Calculated properties

- VPt2S2Se4 (P-3m1), spins alternating (0001) planes: LDA computed band gap 0.0 eV